We ran HSE06 on r2SCAN geometries on an O atom (bonded to 1 In, 1 Ga and 1 Zn at 1.81 to 2.10 Å) in amorphous InGaZnO4 of low density (5.24 g/cm³) (defect-free, quenched sample 1) (remark: such values missed their lab check; a learned potential made the glass) and found that its quadrupole coupling C_Q of ¹⁷O is 5.45 MHz.